DFT results

When CsNbWTe4 in Pbcm (temperature: 600, bands: hse06, carriers: holes, doping: 19) is calculated with perturbation theory (r2SCAN), the high-frequency dielectric constant used as input to AMSET is 10.7. When the Al2Ga3Y3O12 garnet (110) surface is calculated with r²SCAN, the surface energy per unit area is 2.19 J/m². When orthorhombic Sr2Te5Cl2 in Cmcm, no. 63 (wavelength: 633, thickness: 10) is calculated with r²SCAN, the smallest eigenvalue of the plasma frequency tensor is 0.01 eV, the second-largest principal plasma energy ħω_p as a fraction of the largest is 0.99, the energy width ΔE of the transparent range above the lowest plasmon resonance is 0.00 eV, the 633 nm reflectivity is 69 %, the Q_LSP (−ε′/ε″) at 633 nm is 7.45 and the CIELAB lightness is 86. When FeCo3Ni4 in I4/mmm is calculated with r²SCAN, the V/N is 10.7 A^3/atom.